According to DFT (r2SCAN), the oxygen-fluorine pair (O_i–F_i) in diamond-cubic germanium (at the measured lattice, charge +1) has a Ge Bader charge (mean of 3 atoms, 4.1 Å from defect centre) of 0.02 e, a Ge Bader charge (mean of 3 atoms, 4.2 Å from defect centre) of 0.01 e and a Ge Bader charge (mean of 2 atoms, 4.4 Å from defect centre) of 0.02 e.
At the DFT (r2SCAN) level, the germanium-boron pair (GeSi–BSi) in α-quartz silica (charge -1, atom: Ge with 4 O at 1.71 to 1.76 Å, part of the defect) shows a ground-state Bader charge of Ge of 2.56 e.
At the DFT (r2SCAN) level, oxygen-site nitrogen (NO) in quartz-type germanium dioxide (charge -1) shows a q_Bader(Ge) for one atom 3.2 Å from the defect center of 2.50 e, a q_Bader(O) for one atom 3.3 Å from the defect center of -1.26 e, a q_Bader(O) for one atom 3.4 Å from the defect center of -1.26 e and a q_Bader(O) for one atom 3.5 Å from the defect center of -1.26 e.